First-principles data

Q: What does r2SCAN give for the Zn-N pair (Zn on Cu's site and interstitial N) in Cu (Fm-3m) (108-site supercell, 3.16 Å apart, sharing 3 host neighbours, N beside 6 Cu)?
A: The change in the relaxation volume on pairing is -0.2 Å³, the largest displacement of a host atom is 0.13 Å, the Bader charge of Zn is 0.28 e, the shortest Zn-Cu distance is 2.52 Å, the displacement of Zn off the lattice site is 0.05 Å and the Bader charge of N is -1.21 e.